Calculated properties

- fluorinated monoclinic HfO2(-111) with 18.3 × 10¹⁴ F atoms/cm², recoil ejection of O from the surface, kick along the outward normal to the O atom, which has 4 O-Hf bonds to the surface and lies 2.94 Å below the highest atom, 1.31 nm² cell at 0 K, one trajectory after a recoil of 18.95 eV: r2SCAN molecular dynamics ΔE_pot at 3.61 fs 1.59 eV, ΔE_pot at 7.53 fs 5.62 eV, ΔE_pot at 11.42 fs 9.23 eV, ΔE_pot at 17.45 fs 9.95 eV, ΔE_pot at 24.92 fs 10.55 eV, ΔE_pot at 35.44 fs 13.40 eV
- gaseous W(CO)(PH3), name: carbonyl(phosphine)tungsten: binary-encounter-Bethe (BEB) theory on G0W0 levels//ωB97X-D3(BJ) (remark: not checked against measurements) σ_ion (total, electron impact, 8 eV) 0.840 Å², σ_ion (total, electron impact, 10 eV) 2.50 Å², σ_ion (total, electron impact, 12 eV) 3.94 Å², σ_ion (total, electron impact, 15 eV) 6.22 Å², σ_ion (total, electron impact, 20 eV) 9.86 Å², σ_ion (total, electron impact, 30 eV) 14.2 Å²
- reaction Ru(CH2CHCHCH2)(PhEt)* → Ru(CH2CHCHCH)(PhEt)* + H* on Ru(0001) precovered with 0.6 PhEt per nm², 1.59 nm² cell, PhEt: ethylbenzene: harmonic transition-state theory on r2SCAN+rVV10//rev-vdW-DF2 (remark: the same calculation in rev-vdW-DF2 missed its lab check on clean surfaces' barriers; a bond is so stretched that an adsorbate may be little more than its pieces; may be too fast, as any rise to the separated fragments isn't counted) log10 k_fwd (s⁻¹) at 200 °C 11.9, log10 k_fwd (s⁻¹) at 300 °C 12.0, log10 k_fwd (s⁻¹) at 400 °C 12.0
- cubic HfC [Fm-3m], in tension along [100], other stresses relaxed: r²SCAN transverse strain ε_[010] under an applied tensile strain of 1% -0.2 %, transverse strain ε_[010] under an applied tensile strain of 2.5% -0.4 %, transverse strain ε_[010] under an applied tensile strain of 5% -0.8 %, transverse strain ε_[010] under an applied tensile strain of 7.5% -1.1 %
- Si2N2O [Cmc21], Cr on Si's site, charge -1, spin 3/2, about C1 symmetry, nucleus: Si with 1 O at 1.63 Å and 3 N at 1.67 to 1.74 Å, 3.06 Å from the atom with the most spin: HSE (remark: the isotropic part lacks core polarization) ²⁹Si principal hyperfine coupling constant (smallest in magnitude) -6.57 MHz, intermediate-magnitude principal value of the ²⁹Si hyperfine tensor -6.85 MHz, largest-magnitude principal value of the ²⁹Si hyperfine tensor -9.08 MHz
- In-Zn-O in the amorphous phase (In:Zn at. ratio 1:5), Zn atom (bonded to 4 O; 3.38 Å from the defect) at an O vacancy holding two H (charge 0; as two H on metals; the missing O was bonded to 2 In and 2 Zn; nearest metals Zn at 2.1 Å, Zn at 2.1 Å, In at 2.2 Å, In at 2.8 Å and Zn at 3.2 Å): HSE06 on r2SCAN geometries (remark: such values missed their lab check; a learned potential made the glass) nuclear quadrupole coupling constant C_Q of ⁶⁷Zn -19.0 MHz
- reaction Al(CH3CH(CH2)CH3)3* → Al(CH3CH(CH2)CH3)2* + CH3CH(CH2)CH3* on Al-terminated RuAl(100) precovered with 1.9 acac per nm², 1.61 nm² cell, acac: acetylacetonate: harmonic transition-state theory on optB88-vdW//rev-vdW-DF2 (remark: the same calculation in rev-vdW-DF2 missed its lab check on clean surfaces' barriers; the barrier may be too high, as the path starts above the reactants' lowest state; only an estimate, as no saddle converged; may be too fast, as any rise to the separated fragments isn't counted) log10 k_fwd (s⁻¹) at 200 °C 1.0, log10 k_fwd (s⁻¹) at 300 °C 2.9, log10 k_fwd (s⁻¹) at 400 °C 4.3
- hydroxylated α-cristobalite SiO2(101) (single silanols, 4.9 OH/nm²), band of the torsion of OH bonded to Hf (one mode per cell) at the reacting site before the step Hf-O-H* + TiCl4 → Hf-O-TiCl3* + HCl (earlier: HfCl4 binds at O-H and loses Cl as HCl, then H2O replaces the grafted group's Cl with OH, releasing HCl (three times)), 1.6 nm² cell: GGA-PBEsol (remark: not checked against measurements; less sure, as it couples to atoms that were held) per-cell infrared absorption intensity for light polarized normal to the surface 13 km/mol
- amorphous In-Ga oxide (In:Ga = 1:2), O atom (bonded to 1 In and 2 Ga; 2.67 Å from the defect) at an O vacancy with one H 2.3 Å away (charge -1; as H on metal; the missing O was bonded to 1 In and 3 Ga; the metals nearest to the vacant site are Ga at 1.6 Å, Ga at 1.7 Å, Ga at 2.3 Å, In at 2.7 Å and Ga at 3.3 Å): r²SCAN (remark: such values missed their lab check; a learned potential made the glass; metals trap two of the electrons, and in HSE06 such forms are almost never as stable as charge +1; the sign means little, as η is near 1) ¹⁷O quadrupolar coupling constant C_Q -4.85 MHz, quadrupolar asymmetry parameter ηQ 0.91
- β-Ga2O3 [C2/m], Re_Ga defect, on the Ga site with 6 O neighbours at a mean 2.00 Å, net spin 1 μB at charge +3 and 2 μB at charge +2: r2SCAN + one-dimensional multiphonon theory with HSE06 coupling (remark: from an extrapolated curve; other routes probably dominate; such values missed their lab check badly, and real capture can be far faster) direct non-radiative multiphonon capture cross-section for electrons at 300 K, defect initially in charge state +3 5.2e-23 cm²
- In-Ga-O in the amorphous phase (In:Ga at. ratio 3:1), In atom (bonded to 6 O; to 5 O without the defect; 2.52 Å from the defect) at interstitial H (charge +1; as a hydroxyl; nearest metals Ga at 2.5 Å, In at 2.5 Å, Ga at 2.7 Å, In at 2.7 Å and Ga at 3.0 Å): HSE06 on r2SCAN geometries (remark: such values missed their lab check, which had only other elements; a learned potential made the glass; includes a lasting rearrangement of the glass) nuclear quadrupole interaction constant C_Q(¹¹⁵In) 322 MHz
- hexagonal HfB2 [P6/mmm], Bi_B defect: RPBE on r2SCAN geometries (remark: not checked against measurements; may not be converged with the cell's size) solution energy of Bi relative to bulk Bi and bulk B 11.43 eV